Calculated properties

B1 Ca1 Ga2 Ru2 in P4/mmm / DFT-r2SCAN / interband ε2 (3 eV) 11 / interband ε2 (5 eV) 9.0
O6 Pr1 Pu1 Rb2 in Fm-3m / DFT-r2SCAN / electron density of states mass 18 m_e / effective density of conduction states at 300 K 1.9e+21 per cm³ / distance to the next conduction band of its spin 0.00 eV / hole mass 4.1 m_e / hole density of states mass 25 m_e / effective density of valence states at 300 K 3.2e+21 per cm³
Al2 O4 Sr1 in Pnma / DFT-r2SCAN / energy of formation -3.16 eV/atom; vs experiment: Al2 O4 Sr1 (SOL-A): formation enthalpy -559.4 kcal/mol (298 K)
Ga4 La1 Ru1 in Cmcm / DFT-r2SCAN / colour CIELAB (L*) 81 / colour CIELAB (a*) -1 / colour CIELAB (b*) 1 / colour CIELAB (C*) 2